compound  symmetry  theory  result
Tl2Cu(SeO4)2·6H2O  P21/c  r2SCAN+U  Tl 6s electron count per atom (filled states) 2.0; DOS-weighted average of E − E_VBM over occupied Tl 6s states -2.37 eV; Tl 6p electron count per atom (filled states) 0.5; DOS-weighted average of E − E_VBM over occupied Tl 6p states -2.51 eV; Cu 3d electron count per atom (filled states) 9.2; DOS-weighted average of E − E_VBM over occupied Cu 3d states -3.12 eV
Y2AgGa2  #127  r²SCAN  Ga 4p electron count per atom (filled states) 2.4; normalized first moment of the occupied Ga 4p projected density of states about EF -2.07 eV
Mg8Rh2Ag  #12  r²SCAN  Rh 4d electron count per atom (filled states) 9.0; normalized first moment of the occupied Rh 4d projected density of states about EF -2.11 eV; Ag 4d electron count per atom (filled states) 9.9; normalized first moment of the occupied Ag 4d projected density of states about EF -5.25 eV
C17H20ClN  #4  r2SCAN+rVV10  C 2p electron count per atom (filled states) 2.9; DOS-weighted average of E − E_VBM over occupied C 2p states -4.78 eV; H 1s electron count per atom (filled states) 0.7; DOS-weighted average of E − E_VBM over occupied H 1s states -5.47 eV; N 2p electron count per atom (filled states) 3.3; DOS-weighted average of E − E_VBM over occupied N 2p states -3.46 eV
Ca2NiAuN  #123  r²SCAN  Ni 3d electron count per atom (filled states) 8.7; normalized first moment of the occupied Ni 3d projected density of states about EF -2.19 eV; Au 5d electron count per atom (filled states) 9.9; normalized first moment of the occupied Au 5d projected density of states about EF -4.92 eV; N 2p electron count per atom (filled states) 4.6; normalized first moment of the occupied N 2p projected density of states about EF -4.04 eV
BaPtIn3  #107  r²SCAN  Ba 5p electron count per atom (filled states) 5.9; normalized first moment of the occupied Ba 5p projected density of states about EF -13.64 eV; Pt 5d electron count per atom (filled states) 9.1; normalized first moment of the occupied Pt 5d projected density of states about EF -2.94 eV; In 5s electron count per atom (filled states) 1.2; normalized first moment of the occupied In 5s projected density of states about EF -5.38 eV
SrRhTeO6  #163  r²SCAN  Rh 4d electron count per atom (filled states) 6.9; DOS-weighted average of E − E_VBM over occupied Rh 4d states -3.18 eV; Te 5s electron count per atom (filled states) 0.8; DOS-weighted average of E − E_VBM over occupied Te 5s states -10.07 eV; Te 5p electron count per atom (filled states) 1.2; DOS-weighted average of E − E_VBM over occupied Te 5p states -6.18 eV
ScHf4NbSi4  #83  r²SCAN  Sc 3d electron count per atom (filled states) 1.9; normalized first moment of the occupied Sc 3d projected density of states about EF -1.48 eV; Hf 5d electron count per atom (filled states) 3.2; normalized first moment of the occupied Hf 5d projected density of states about EF -2.29 eV; Nb 4d electron count per atom (filled states) 4.3; normalized first moment of the occupied Nb 4d projected density of states about EF -1.76 eV
BaAu6Ge2  #123  r²SCAN  Ge 4p electron count per atom (filled states) 3.2; normalized first moment of the occupied Ge 4p projected density of states about EF -3.48 eV
Ag3TiSe4  #215  r2SCAN+rVV10  Ag 4d electron count per atom (filled states) 9.7; normalized first moment of the occupied Ag 4d projected density of states about EF -3.76 eV; Ti 3d electron count per atom (filled states) 2.8; normalized first moment of the occupied Ti 3d projected density of states about EF -1.93 eV; Se 4p electron count per atom (filled states) 4.6; normalized first moment of the occupied Se 4p projected density of states about EF -2.44 eV
Y2CoNi3Si4  #115  r²SCAN  Si 3p electron count per atom (filled states) 3.0; normalized first moment of the occupied Si 3p projected density of states about EF -3.69 eV
CsHgSiTe3  C2/m  r2SCAN+rVV10  Cs 5p electron count per atom (filled states) 6.0; DOS-weighted average of E − E_VBM over occupied Cs 5p states -8.42 eV; Hg 5d electron count per atom (filled states) 9.9; DOS-weighted average of E − E_VBM over occupied Hg 5d states -6.96 eV; Si 3p electron count per atom (filled states) 2.6; Te 5s electron count per atom (filled states) 1.8
Na2CuP4O12  #15  r2SCAN+U  Cu 3d electron count per atom (filled states) 9.2; DOS-weighted average of E − E_VBM over occupied Cu 3d states -2.79 eV; P 3p electron count per atom (filled states) 1.1; DOS-weighted average of E − E_VBM over occupied P 3p states -5.71 eV; O 2p electron count per atom (filled states) 5.0; DOS-weighted average of E − E_VBM over occupied O 2p states -2.95 eV
cobalt pentlandite (Co9S8)  -  r²SCAN  Co 3d electron count per atom (filled states) 7.9; normalized first moment of the occupied Co 3d projected density of states about EF -2.15 eV; S 3p electron count per atom (filled states) 4.4; normalized first moment of the occupied S 3p projected density of states about EF -5.66 eV
Sc3Co7Zn2  R-3m  r²SCAN  Sc 3d electron count per atom (filled states) 2.0; normalized first moment of the occupied Sc 3d projected density of states about EF -2.19 eV; Co 3d electron count per atom (filled states) 7.8; normalized first moment of the occupied Co 3d projected density of states about EF -2.59 eV; Zn 3d electron count per atom (filled states) 9.9; normalized first moment of the occupied Zn 3d projected density of states about EF -7.62 eV
WNiRh6  C2/m  r²SCAN  W 5d electron count per atom (filled states) 4.7; normalized first moment of the occupied W 5d projected density of states about EF -3.52 eV; Ni 3d electron count per atom (filled states) 8.8; normalized first moment of the occupied Ni 3d projected density of states about EF -1.71 eV; Rh 4d electron count per atom (filled states) 8.2; normalized first moment of the occupied Rh 4d projected density of states about EF -3.17 eV